We ran DFT (r2SCAN) on the (107) Ag1 Hf2 surface (#139) and found that its γ_surf is 1.81 J m⁻².
We ran DD-RSH-CAM with spin-orbit coupling on Cu2 In2 S5 Zn1 (#8) and found that its calculated lowest direct band-to-band transition energy minus band gap in DD-RSH-CAM is 0.00 eV.
When the (010) Nb1 Sn2 surface (#70) is calculated with DFT (r2SCAN), the work function is 4.07 eV.
We ran DFT (r2SCAN) on Ba3Al2Si2 (Immm) and found that its modulus of rigidity (G) is 23 GPa and its elastic modulus is 57 GPa.
When the (0001) surface of KGaGe (P63/mmc) is calculated with DFT (r2SCAN), the IP is 0.87 eV.
We ran hybrid DFT (HSE06) on Ga4TiO8 (C2/m) and found that its calculated direct gap Eg^dir is 4.27 eV.
When the (51-2) Al1 Mg4 surface (#12) is calculated with r2SCAN+rVV10, the work function is 3.80 eV.
We ran DFT (r2SCAN) on K1 Pr1 Se4 Si1 (#4) and found that its ΔEf is -1.46 eV atom⁻¹.
We ran DFT (r2SCAN) on Al4 Ge2 La2 Pd1 (#139) and found that its atomic volume is 21.0 A^3/atom.
When the (001) Sb1 Se1 Th1 surface (#129) is calculated with DFT (r2SCAN), the γ_surf is 0.58 J m⁻².
When Al1 Hf1 Ti1 (#194) is calculated with DFT (PBEsol), the atomic volume is 17.8 A^3/atom.
We ran DFT (r2SCAN) on the (001) Al6 Cu5 surface (#71) (remark: on (001), nearest to Al, at a higher saddle than the lowest, with the bond at 1.26 Å) and found that its transition-state (TS) energy for N2 splitting at the r2SCAN level is 1.836 eV.
When the (130) post-perovskite calcium iridate surface is calculated with DFT (r2SCAN) (remark: on (130), next to Ir and O), the r2SCAN activation energy for dissociation of adsorbed H2 is 0.26 eV, the dissociative chemisorption energy of H2 with fragments on neighbouring sites at the r²SCAN level is -1.93 eV and the transition-state (TS) energy for H2 splitting at the r2SCAN level is -0.40 eV.
We ran DFT (LDA) on the (010) surface of Mg2HgS3 (Fdd2) and found that its IP is 6.47 eV.
We ran DFT (r2SCAN) on the (21-30) surface of Ho3Er3MnBi2 (P-62m) and found that its γ_surf is 0.96 J m⁻².
When the (101) surface of La2C2Te (C2/c) is calculated with r2SCAN+rVV10, the γ_surf is 0.70 J m⁻².